DFT results

tantalum at the Σ3 (110) twist boundary in body-centered cubic molybdenum, substituting on the most open Mo site, one solute atom per 0.84 nm² by r²SCAN (remark: this method missed its lab check) → segregation energy from substitutional solution in bulk molybdenum (negative when the solute is bound) 0.07 eV